Simulation summary

Task: estimate the r2SCAN+rVV10 result for Sr3SnS (Pnma).
Answer: shear modulus 19 GPa and Young's modulus 49 GPa

Q: What does r2SCAN give for Al₃₉AsP₄₀ (Cm)?
A: The shear modulus is 49 GPa and the Young's modulus is 123 GPa.

Q: What does r2SCAN give for Mg₂AgIn (P4/mmm)?
A: The shear modulus is 14 GPa and the Young's modulus is 38 GPa.

Q: What does r2SCAN give for Zr₄Mn₃Fe₃Ni₂ (P6̄m2)?
A: The shear modulus is 75 GPa and the Young's modulus is 185 GPa.

Task: estimate the r2SCAN+rVV10 result for BeGa₂O₄ (Pnma).
Answer: shear modulus 117 GPa and Young's modulus 298 GPa

Q: What does r2SCAN give for Li₁₈Cd₁₁Sn₉AsHS₃₉ (P1)?
A: The shear modulus is 15 GPa and the Young's modulus is 40 GPa.

Task: estimate the r2SCAN result for Hf₃BO (Pnma).
Answer: shear modulus 134 GPa and Young's modulus 325 GPa

Task: estimate the r2SCAN+rVV10 result for In₂Se₃ (diindium triselenide) (Cm).
Answer: shear modulus 15 GPa and Young's modulus 39 GPa

Task: estimate the PBEsol result for MgIrGa (Pnma).
Answer: shear modulus 30 GPa and Young's modulus 84 GPa

Q: What does r2SCAN give for FeCoB₈ (P2/m)?
A: The shear modulus is 185 GPa and the Young's modulus is 451 GPa.

Q: What does r2SCAN+rVV10 give for Mg₄TeSe₃ (Pmn2₁)?
A: The shear modulus is 16 GPa and the Young's modulus is 43 GPa.

Q: What does r2SCAN give for YCu₃Al₂O₆ (C2/m)?
A: The shear modulus is 66 GPa and the Young's modulus is 173 GPa.

Task: estimate the r2SCAN+U result for Pb₂ZnNiO₆ (R3).
Answer: shear modulus 56 GPa and Young's modulus 150 GPa

Task: estimate the r2SCAN result for NaV₂O₅ (P1̄).
Answer: shear modulus 32 GPa and Young's modulus 79 GPa

Q: What does r2SCAN give for Rh₁₅Pt₈Sn₅ (R3̄m)?
A: The shear modulus is 95 GPa and the Young's modulus is 252 GPa.

Task: estimate the r2SCAN result for Ag₂Pt₂Ti₂O₉ (P3̄c1).
Answer: shear modulus 23 GPa and Young's modulus 65 GPa